Compound, Space group, Case, Method, Remark, Highest atom-resolved orbital moment mL in absolute value [μB]
3C-barium ruthenium trioxide, -, -, PBEsol+SOC, -, 0.010
PtMn, P4/mmm, +1.6% uniaxial strain along [001], rev-vdW-DF2+SOC, -, 0.038
Pd2Fe2Cr, "I4/mmm, #139", -, PBEsol+SOC, doubtful, 0.064
Ga2Mn4VTa, "I4/mmm, #139", -, PBEsol+SOC, doubtful, 0.046
Sn3CoRe2, "Cmmm, #65", in the Mn2CoSn3 lattice, PBEsol+SOC, -, 0.141